DFT results

Task: estimate the MS2 result for AlPt2 (Fm-3m).
Answer: near-Fermi-level density of states (DOS, window half-width ≈ 0.2 eV) 0.321 states/eV per atom and average electron speed at the Fermi level 9.631 10⁵ m/s

Task: estimate the vdW-DF3-opt2 result for Ga2Mg (P6/mmm).
Answer: near-Fermi-level density of states (DOS, window half-width ≈ 0.2 eV) 0.320 states/eV per atom and average electron speed at the Fermi level 12.67 10⁵ m/s

Task: estimate the r2SCAN+rVV10 result for MoSe4Zr (P-6m2) (lattice fixed to that of TiMoSe4).
Answer: near-Fermi-level density of states (DOS, window half-width ≈ 0.2 eV) 0.190 states/eV per atom

Q: What does LDA give for CuFeN (P4/nmm) (at p = 12 GPa)?
A: The near-Fermi-level density of states (DOS, window half-width ≈ 0.2 eV) is 1.060 states/eV per atom, the spin polarization near EF is -45.44 % and the maximum atom-resolved spin moment is 1.716 μB.

Q: What does vdW-DF-cx give for Ca2AgSn (Fm-3m)?
A: The near-Fermi-level density of states (DOS, window half-width ≈ 0.2 eV) is 0.419 states/eV per atom and the average electron speed at the Fermi level is 5.886 10⁵ m/s.

Task: estimate the HSE06 result for LaSc2In (P4/mmm).
Answer: near-Fermi-level density of states (DOS, window half-width ≈ 0.2 eV) 0.861 states/eV per atom and average electron speed at the Fermi level 3.155 10⁵ m/s

Task: estimate the BLYP result for Ba2O4Ta (I4/mmm) (at p = 2 GPa).
Answer: near-Fermi-level density of states (DOS, window half-width ≈ 0.2 eV) 0.383 states/eV per atom

Task: estimate the MVS result for CMgMoNi2 (P4/mmm).
Answer: near-Fermi-level density of states (DOS, window half-width ≈ 0.2 eV) 0.640 states/eV per atom, spin polarization near EF -69.01 % and maximum atom-resolved spin moment 0.794 μB

Q: What does HSE06 give for GeNi2PdPtSi (P4mm)?
A: The near-Fermi-level density of states (DOS, window half-width ≈ 0.2 eV) is 0.114 states/eV per atom, the G_Hill is 75.87 GPa, the Hill Young's modulus EH is 202.7 GPa, the C11 is 265.7 GPa, the C12 is 176.6 GPa and the C13 is 153.3 GPa.

Q: What does HSE06 give for ScTe (P6_3/mmc) (at p = 1.5 GPa)?
A: The near-Fermi-level density of states (DOS, window half-width ≈ 0.2 eV) is 0.417 states/eV per atom.

Q: What does TASK give for L10 AuCu (+2% strain along [110], no Poisson relaxation)?
A: The near-Fermi-level density of states (DOS, window half-width ≈ 0.2 eV) is 0.274 states/eV per atom and the average electron speed at the Fermi level is 10.67 10⁵ m/s.

Task: estimate the HSEsol result for Au5PSi (P4/mmm).
Answer: near-Fermi-level density of states (DOS, window half-width ≈ 0.2 eV) 0.249 states/eV per atom

Q: What does r2SCAN give for CdSiSr (P6_3/mmc) (lattice fixed to that of SrAgSi)?
A: The near-Fermi-level density of states (DOS, window half-width ≈ 0.2 eV) is 0.276 states/eV per atom, the free-carrier plasma energy averaged over all directions is 2.553 eV, the in-plane Drude plasma frequency is 2.971 eV, the ωp ∥ c is 1.379 eV, the direction-averaged ρλ is 40.60 10⁻¹⁶ Ω m² and the in-plane ρ0 × λ (⊥ c) is 31.63 10⁻¹⁶ Ω m².

Task: estimate the optB86b-vdW result for ZrWSe2Te2 (P2/m).
Answer: near-Fermi-level density of states (DOS, window half-width ≈ 0.2 eV) 0.577 states/eV per atom

Q: What does PBEsol give for Al3PtTiW (Amm2) (-3% strain along [010], no Poisson relaxation)?
A: The near-Fermi-level density of states (DOS, window half-width ≈ 0.2 eV) is 0.284 states/eV per atom, the E_strained − E_unstrained is 10.83 meV per atom and the tension-positive uniaxial stress is -8.089 GPa.

Task: estimate the LDA result for InOY3 (Pm-3m).
Answer: near-Fermi-level density of states (DOS, window half-width ≈ 0.2 eV) 0.510 states/eV per atom

Q: What does rev-vdW-DF2 give for Cu2GaTi (P6_3/mmc)?
A: The near-Fermi-level density of states (DOS, window half-width ≈ 0.2 eV) is 0.499 states/eV per atom.

Q: What does vdW-DF2 give for hcp Fe (applied [0001]–[1-100] shear of +2.25%)?
A: The near-Fermi-level density of states (DOS, window half-width ≈ 0.2 eV) is 1.439 states/eV per atom, the average electron speed at the Fermi level is 3.296 10⁵ m/s, the E_strained − E_unstrained is 2.357 meV per atom and the shear component of the stress tensor is 3.071 GPa.

Q: What does r2SCAN+D3(BJ)+SOC give for Al7Ir (Cmmm)?
A: The near-Fermi-level density of states (DOS, window half-width ≈ 0.2 eV) is 0.313 states/eV per atom.

Task: estimate the r2SCAN-L result for HfMoZr (I4mm).
Answer: near-Fermi-level density of states (DOS, window half-width ≈ 0.2 eV) 1.499 states/eV per atom and average electron speed at the Fermi level 3.021 10⁵ m/s

Q: What does rSCAN give for AlTa (Cmmm)?
A: The near-Fermi-level density of states (DOS, window half-width ≈ 0.2 eV) is 0.367 states/eV per atom and the average electron speed at the Fermi level is 6.179 10⁵ m/s.

Q: What does r2SCAN+SOC give for CoIrNi2Si2 (P4mm) (lattice fixed to that of IrPdNi2Si2)?
A: The near-Fermi-level density of states (DOS, window half-width ≈ 0.2 eV) is 0.598 states/eV per atom, the maximum atom-resolved spin moment is 1.442 μB and the magnitude of the largest atomic orbital magnetic moment is 0.044 μB.

Task: estimate the r2SCAN result for Ti2Se3 (R-3c).
Answer: near-Fermi-level density of states (DOS, window half-width ≈ 0.2 eV) 0.598 states/eV per atom

Task: estimate the PBEsol result for SiTi3 (Pmmn).
Answer: near-Fermi-level density of states (DOS, window half-width ≈ 0.2 eV) 0.751 states/eV per atom

Q: What does PBEsol give for CaLaNi2Si4 (Amm2) (at p = 2 GPa)?
A: The near-Fermi-level density of states (DOS, window half-width ≈ 0.2 eV) is 0.417 states/eV per atom.

Task: estimate the LDA (VWN) result for YTi2Al4 (I4/mmm).
Answer: near-Fermi-level density of states (DOS, window half-width ≈ 0.2 eV) 1.054 states/eV per atom

Q: What does PBEsol give for CuTi4Zn (P4/mmm)?
A: The near-Fermi-level density of states (DOS, window half-width ≈ 0.2 eV) is 0.884 states/eV per atom, the G_Hill is 49.13 GPa, the Hill Young's modulus EH is 130.8 GPa, the C11 is 193.6 GPa, the C12 is 67.61 GPa and the C13 is 122.7 GPa.

Q: What does HSE12s give for AsIrSr (P6_3/mmc)?
A: The near-Fermi-level density of states (DOS, window half-width ≈ 0.2 eV) is 0.661 states/eV per atom, the G_Hill is 35.80 GPa, the Hill Young's modulus EH is 95.12 GPa, the C11 is 199.1 GPa, the C12 is 131.0 GPa and the C13 is 39.76 GPa.

Q: What does rev-vdW-DF2 give for CaLa2SiN (P4/mmm)?
A: The near-Fermi-level density of states (DOS, window half-width ≈ 0.2 eV) is 0.418 states/eV per atom.

Task: estimate the vdW-DF-C09 result for TaRh2Ga (I4/mmm).
Answer: near-Fermi-level density of states (DOS, window half-width ≈ 0.2 eV) 0.396 states/eV per atom and average electron speed at the Fermi level 3.392 10⁵ m/s

Task: estimate the r2SCAN result for In3Ti4 (P6/mmm).
Answer: near-Fermi-level density of states (DOS, window half-width ≈ 0.2 eV) 0.518 states/eV per atom

Q: What does r2SCAN+SOC give for LuMn2Sb2 (P-3m1)?
A: The near-Fermi-level density of states (DOS, window half-width ≈ 0.2 eV) is 0.503 states/eV per atom, the maximum atom-resolved spin moment is 3.861 μB and the magnitude of the largest atomic orbital magnetic moment is 0.023 μB.